{"formula": "HfTiAu10Zn8", "sg": "No. 139", "xc": "DFT-r2SCAN", "remark": "doubtful: two programs disagree under PBEsol", "magnetic moment [μB/atom]": 0.08}
{"formula": "Hf2TaSe6", "case": "neutral Vac_Hf in a sheet, calculated in a cell of 27 atoms", "xc": "DFT (LDA)", "remark": "doubtful", "work function [eV]": 5.88}
{"formula": "Nb3W", "sg": "No. 166", "case": "(0001) face, d_slab = 5.6 Å", "xc": "SCAN+rVV10", "work function [eV]": 3.68}
{"formula": "SnGeSe4", "sg": "P2/m", "case": "sheet, 2 layers", "xc": "r²SCAN+D3(BJ)", "mean distance to the nearest neighbour [Å]": 2.599, "height between the outermost atoms [Å]": 9.302, "mean spacing of the layers [Å]": 6.197}
{"formula": "SbSe2", "sg": "No. 12", "xc": "HSE06+D3", "calculated band gap [eV]": 1.26}
{"formula": "Mg8Au3Sn2", "sg": "Cmmm", "case": "(110) surface, 7.6 Å film", "xc": "DFT-HSE06", "density of states within about 0.2 eV of the Fermi level [states/eV per atom]": 0.409}
{"formula": "MgAgSn", "sg": "No. 216", "case": "(110) face, d_slab = 9.1 Å", "xc": "DFT-PBEsol", "work function [eV]": 4.35}
{"formula": "Cs2MnSnTe4", "sg": "Fddd", "case": "(001) surface, 12.7 Å film", "xc": "DFT-r2SCAN", "remark": "doubtful: it includes the strain energy of another functional's geometry", "surface energy [J/m2]": 0.09}
{"formula": "rock-salt InP", "case": "Hf_In, 25% Hf doping", "xc": "r²SCAN-L", "density of states within about 0.4 eV of the Fermi level [states/eV per atom]": 0.233}
{"formula": "BaScAu", "sg": "No. 129", "xc": "DFT-PBEsol", "lowest optical phonon at the zone centre (negative if imaginary) [cm⁻¹]": 44.60}
{"formula": "RuB2", "sg": "Pmmn", "case": "(100) surface, 8.6 Å film", "xc": "r²SCAN+rVV10", "remark": "doubtful: it includes the strain energy of another functional's geometry", "surface energy [J/m2]": 3.00}
{"formula": "La2Pd4CuGa3", "sg": "No. 115", "case": "neutral Vac_Pd (site 3 of 3), calculated in a cell of 30 atoms", "xc": "HISS", "density of states within about 0.4 eV of the Fermi level [states/eV per atom]": 0.506}